PBEsol gives a substitutional In impurity at the Ag site (10-fold site) in Ba$_5$Ag$_3$ (Fmmm) (1 in 12) a cell parameter a of 12.33 Å, a b lattice parameter of 12.36 Å, a c lattice constant of 16.20 Å, an average bond length at the dopant site (10 nearest neighbors) of 3.754 Å and a change in average atomic volume of 0.606 %.
r2SCAN gives Ba3OS2 (P-3m1) a cell parameter a of 4.313 Å and a c lattice constant of 10.66 Å.
r2SCAN gives a substitutional In impurity at the Sn site in BaAg$_2$SnSe$_3$Te (P1) (1 in 4) a cell parameter a of 6.724 Å, a b lattice parameter of 6.702 Å, a c lattice constant of 6.862 Å, an average bond length at the dopant site (4 nearest neighbors) of 2.640 Å and a change in average atomic volume of -1.675 %.
r2SCAN gives InGa3As2Sb2 (Pmm2) a cell parameter a of 4.233 Å, a b lattice parameter of 8.520 Å and a c lattice constant of 6.023 Å.
PBEsol gives Mn$_7$Fe$_9$ (Pm-3m) a cell parameter a of 5.549 Å.
r2SCAN gives a substitutional Sb impurity at the S site in Ba$_3$Cr$_2$S$_6$ (R-3c) (1 in 24) (remark: not the ground state) a cell parameter a of 11.96 Å, a c lattice constant of 12.97 Å, an average bond length at the dopant site (2 nearest neighbors) of 2.658 Å and a change in average atomic volume of 1.525 %.
r2SCAN gives a substitutional Ti impurity at the Hg site in wurtzite-stannite Cu$_2$HgSiSe$_4$ (1 in 4) a cell parameter a of 8.038 Å, a b lattice parameter of 6.796 Å, a c lattice constant of 6.567 Å, an average bond length at the dopant site (4 nearest neighbors) of 2.606 Å and a change in average atomic volume of -0.479 %.
PBEsol gives a substitutional Si impurity at the Ga site (9-fold site) in Mg$_2$Ga (P31c) (1 in 18) (remark: doubtful: the cells may differ in a second way, such as a distortion that only some of them made, so their differences needn't come from the stated change) a cell parameter a of 7.773 Å and a c lattice constant of 6.742 Å.
PBEsol gives a substitutional Ca impurity at the Np site in NpSn$_3$ (P4/mmm) (1 in 8) a cell parameter a of 4.601 Å, a c lattice constant of 4.544 Å, an average bond length at the dopant site (12 nearest neighbors) of 3.256 Å and a change in average atomic volume of 0.872 %.
r2SCAN gives a substitutional Ru impurity in diamond-cubic Ge (1 in 54) a cell parameter a of 5.667 Å, an average bond length at the dopant site (4 nearest neighbors) of 2.383 Å and a change in average atomic volume of -0.350 %.
r2SCAN predicts that a substitutional In impurity at the Bi site (next to 8 Bi and 4 Ca) in CaLaBi$_6$ (P4/mmm) (1 in 24) has a cell parameter a of 4.951 Å, a c lattice constant of 10.08 Å, an average bond length at the dopant site (12 nearest neighbors) of 3.490 Å and a change in average atomic volume of -0.704 %.
r2SCAN gives Sc$_5$In$_2$N$_7$ (C2/m) a cell parameter a of 10.63 Å, a b lattice parameter of 3.232 Å and a c lattice constant of 9.682 Å.
r2SCAN gives Y$_2$Sc$_2$In$_2$O (I4/mmm) a cell parameter a of 4.435 Å and a c lattice constant of 15.99 Å.
r2SCAN predicts that V substituting for Ge in Cu2ZnGeTe4 (I-4) (1 in 4) has a cell parameter a of 6.003 Å, a c lattice constant of 12.07 Å, an average bond length at the dopant site (4 nearest neighbors) of 2.640 Å and a change in average atomic volume of -0.073 %.
r2SCAN gives Zn substituting for Al in Hf2AlGe4 (P-4m2) (25% Zn) a cell parameter a of 3.744 Å, a c lattice constant of 9.256 Å, an average bond length at the dopant site (4 nearest neighbors) of 2.473 Å and a change in average atomic volume of -0.496 %.
r2SCAN predicts that a substitutional Ni impurity at the Pd site in Zr$_2$PdAu$_3$ (P4mm) (1 in 4) has a cell parameter a of 3.541 Å, a c lattice constant of 8.692 Å, an average bond length at the dopant site (10 nearest neighbors) of 2.835 Å and a change in average atomic volume of -0.846 %.